DFT results

When KGaSe2 in I-42d is calculated with HSE06, the mean atomic volume is 29.4 Å3/atom.